First-principles data

Task: estimate the rev-vdW-DF2 result for Si(nPr)(OMe)3 adsorbed on W(110), with half a layer of O in threefold hollows (2×1) (associative (non-dissociative) adsorption at 0.59 nm⁻²).
Answer: shortest bond from adsorbate O to surface W 2.41 Å